Calculated properties

Task: estimate the PET-MAD-S 1.6+D3(BJ) (machine-learned potential) result for the (110) face of CsKF₂ (space group P4/mmm, no. 123) (8.6 Å film).
Answer: surface formation energy 0.17 J/m^2

Task: estimate the DFT-LDA result for the (112̄0) face of NiAs-type titanium arsenide (3.6 Å film) (remark: doubtful: it includes the strain energy of another functional's geometry).
Answer: surface formation energy 1.21 J/m^2

Q: What does DFT (PBE) give for the (11-20) surface of ScAlAs2 (space group R-3m) (5.7 Å film)?
A: The surface formation energy is 1.05 J/m^2.

Q: What does DFT (PBEsol) give for the (001) face of MoPt2-type VPt₂ (space group Immm, no. 71) (4.2 Å film)?
A: The surface formation energy is 2.71 J/m^2.

Task: estimate the DFT (PBE) result for the (001) face of NaCl-type tin monophosphide (5.6 Å film) (remark: doubtful).
Answer: surface formation energy 0.29 J/m^2

Task: estimate the DFT (PBEsol) result for the (110) surface of Ti2CN (space group P4/mmm) (6.4 Å film) (remark: doubtful: it includes the strain energy of another functional's geometry).
Answer: surface formation energy 1.68 J/m^2

Task: estimate the DFT (PBEsol) result for the (0001) face of Ti₃Pb (space group P6₃/mmc, no. 194) (7.1 Å film).
Answer: surface formation energy 1.66 J/m^2

Q: What does DFT (PBE) give for the (001) face of NiCr₂Te₄ (space group C2/m, no. 12) (17.9 Å film)?
A: The surface formation energy is 0.85 J/m^2.